Calculated properties

compound  space group  case  theory  E_vac − E_VBM [eV]
KSr2Ti2TaN6  P4/nmm  (001) surface  r2SCAN meta-GGA  2.69